Calculated properties

Al4CoNiPt2 (space group Cmmm, #65); r2SCAN; formation energy: -0.78 eV/atom